Computed values

* MgMnRhPt (F-43m, cubic): TASK electronic density of states near the Fermi level (within about 0.2 eV) 0.283 states/eV per atom, ⟨vF⟩ 8.184 10⁵ m/s, spin polarisation in the vicinity of the Fermi level -2.93 %, largest atomic spin magnetic moment 4.177 Bohr magnetons